the homogeneous gas-phase silylation step ReCl₅ + SiHCl₃ → Re(SiCl₃)Cl₄ + HCl was studied in PBE0-D3(BJ)//ωB97X-D3(BJ) (remark: not checked against measurements; strong spin-orbit coupling is left out; an atom bridges the metal and another atom in the product), where its reaction enthalpy at 298 K equals 42.1 kJ/mol. Within RPBE at r2SCAN's lattice, Hf_Y-Hᵢ in cubic yttrium(III) oxide (charge -1, C1 symmetry, local vibrational mode: the 2nd highest of 3) is found to have a harmonic wavenumber of 1090 cm-1. The reaction CH3* + H* → CH4(g) (recombinative desorption) at two top atoms that face each other across a trough (Ge-CH3 and Ge-H) on H-covered Ge(110) surface, apart from the reacting sites (1.36 nm² supercell) was studied in HSE06-D3(BJ)//r2SCAN+rVV10 (remark: not checked against measurements; a state with two lone dangling bonds may have a lower, spin-polarized form), where its reaction energy (to the separated products) equals 1.34 eV, its reaction energy (to the adsorbed products, before desorption) equals 1.21 eV and its desorption energy of the gaseous product equals 0.13 eV. The reaction O-Co(EtCp)* + H2O → O-Co(OH)* + EtCpH (co-reactant's ligand exchange; following O-H* + Co(EtCp)2 → O-Co(EtCp)* + EtCpH; the grafted Co is bonded to one O and one OH of the surface) on alpha-cristobalite SiO₂ (101) surface, single silanol coverage 4.9 /nm² (1.63 nm² supercell) was studied in transition-state theory on RPBE//r2SCAN+rVV10 (remark: r2SCAN+rVV10 missed its lab check on barriers; a spin crossing wasn't calculated; its electronic state is in doubt), where its log10 of the rate constant of crossing the barrier in s⁻¹ (from the adsorbed state, 100 °C) equals -0.4, its log10 of the rate constant of crossing the barrier in s⁻¹ (from the adsorbed state, 200 °C) equals 2.5, its log10 of the rate constant of crossing the barrier in s⁻¹ (from the adsorbed state, 300 °C) equals 4.4 and its log10 of the rate constant of crossing the barrier in s⁻¹ (from the adsorbed state, 400 °C) equals 5.8. Within RPBE on r2SCAN+rVV10 geometries, a shorted metal-ferroelectric-metal structure of Pca2_1 Hf₀.₅Zr₀.₅O₂(001) with W(110) as top and bottom electrodes (8 cation planes thick, ordered alloy, bcc W strained to fit the film, single domain, polarization counted from cubic fluorite, with Ga in place of all the outermost cations and 1/2 O removed for each outermost cation at its top interface, polarized toward the top interface) (remark: the same calculation in HSE06 missed its lab check; an interface reacted) is found to have an electron barrier (interface that the polarization points away from) of 1.37 eV, an electron barrier (interface that the polarization points toward) of 1.70 eV, a hole barrier (interface that the polarization points away from) of 2.77 eV and a hole barrier (interface that the polarization points toward) of 2.45 eV. Within HISS, interstitial oxygen near the interface between amorphous HfO₂ and the underlying amorphous InGaZn₄O₇ (interface 1, depth 2.4 Å into a-HfO₂, CN(Hf) = 3 and CN(O) = 1 for charge +2, CN(Hf) = 4 for charge -2) (remark: one site in one model; a metastable level in HSE06; the defect moves or rebonds away from this site; its depth differs with its charge; the same calculation in HSE06 missed its lab check) is found to have a transition level above valence band of amorphous InGaZn4O7 (+2/+1) of 2.52 eV. Al_Zn-Li_Zn in zinc(II) selenide (charge 0, Cs symmetry, local vibrational mode: the 2nd highest of 6) was studied in r2SCAN meta-GGA, where its share of the mode's kinetic energy (on the defect's Li) equals 0.94, its share of the mode's kinetic energy (on a Se 2.46 Å from the defect's Li, the higher in share of 2 such) equals 0.03, its share of the mode's kinetic energy (on a Se 2.46 Å from the defect's Li, the lower in share of 2 such) equals 0.03 and its angle of the motion from a ⟨110⟩ direction (for the defect's Li) equals 2 degrees. Within r2SCAN+rVV10, a B atom (bonded to 3 Cl, and to O of the surface) of intact adsorbed BCl3 on hydroxylated MgO(111) surface with 13.1 bridging OH groups per nm² (adsorption density 1.09 nm⁻²) (remark: a bond of the surface opens) is found to have a shortest bond length B-Cl of 1.92 Å, a longest bond length B-Cl of 2.01 Å, a bond length B-O (to the surface) of 1.36 Å and a height above the adsorbate-free surface's top heavy atom of 1.6 Å. the transition state of the gas-phase insertion SiH(CH3)3 + SiHCl → CH3SiH(CH3)SiHClCH3 (singlet path) was studied in ωB97X-D3(BJ), where its Si-C distance (breaking bond) equals 2.19 Å, its Si-C Mayer bond order (breaking bond) equals 0.52, its Si-Si distance (forming bond) equals 2.39 Å, its Si-Si Mayer bond order (forming bond) equals 0.75, its Si-C distance (forming bond) equals 2.17 Å and its Si-C Mayer bond order (forming bond) equals 0.64. The reaction Al(CH3CN)* + 3 F* → Al vacancy + AlF3(CH3CN)(g) at a top Al atom (originally bonded to 6 F) on six-coordinate site of α-AlF₃(011̄2) (1.92 nm² supercell) was studied in HSE06-D3(BJ)//r2SCAN+rVV10 (remark: not checked against measurements; a state may be metastable), where its desorption energy of the etch product equals 5.40 eV. Within DFT (PBEsol), randomly placed Ni atoms on Cu sites in Cu [Fm-3m] (5.8 per 100 lattice sites) is found to have a shortest distance from Ni to the nearest Ni of 2.46 Å, a shortest distance from Ni to the nearest Cu of 2.48 Å and a shortest distance from Cu to the nearest Cu of 2.48 Å. A C atom (bonded to H, 2 C and Mo, and to Mo of the surface; one of 2 alike) of intact adsorbed Mo(C6H6)2 on adsorbate-free Mo(110) (adsorption density 0.89 nm⁻²) was studied in r2SCAN+rVV10 (remark: partly dissociated, with a bond stretched by over 18%), where its bond length C-H equals 1.09 Å, its shortest bond length C-C equals 1.45 Å, its longest bond length C-C equals 1.50 Å, its bond length C-Mo equals 2.34 Å, its bond length C-Mo (to the surface) equals 2.52 Å and its height above the adsorbate-free surface's top heavy atom equals 2.6 Å. Within r2SCAN molecular dynamics, the recoil ejection of Cl from the surface of initially bare cubic TaN(100), then modified (added Cl: 2.6 per nm²) (Cl recoil perpendicular to and away from the surface, outermost site, 1 Cl–Ta surface bond, cell area 0.77 nm², 0 K) (remark: not checked against measurements; the fragment may still share charge with the slab where its flight was stopped) is found to have an outward kinetic energy left to the Cl once it has escaped (estimated after a recoil of 4.657 eV) of 0.14 eV. polar orthorhombic (Pca21) Hf0.5Zr0.5O2 (clamped to the polar phase's (011) plane at +1% biaxial strain, in its own lowest orientation, one quasi-random Hf16Zr16O64 cell) was studied in r2SCAN+rVV10, where its mean Bader charge of Hf equals 2.73 e, its mean Bader charge of Zr equals 2.69 e and its mean Bader charge of O equals -1.36 e. A Ga atom (bonded to 1 H at 1.78 Å and 4 N at 1.97 to 2.02 Å; bonded to the added H; 4.2 Å into the GaN from the interface at the N face (000-1) of GaN) at interstitial H (charge -1; 4.9 Å into the GaN from the interface at the N face (000-1) of GaN) in a stack of Al₂SiO₅ film on the GaN(0001) substrate was studied in PBEsol ΔSCF on HSE06 geometries (remark: atoms' shifts narrowly missed their lab check; one small model of the interface), where its core-level Ga 2p binding-energy shift (relative to the mean line inside the GaN without the defect) equals -0.65 eV, its initial-state part of the Ga 2p shift (relative to the mean line inside the GaN without the defect) equals -0.64 eV and its final-state (screening) part of the Ga 2p shift (relative to the mean line inside the GaN without the defect) equals -0.01 eV. Within r2SCAN+rVV10, a neutral S atom on As's site in bare A face of GaAs(111) reconstructed with 2×2 periodicity (1.66 nm² supercell) (remark: includes a rearrangement of the surface) is found to have a mean length of the S atom's bonds to the host (in the second atomic layer (a fourfold site)) of 2.51 Å.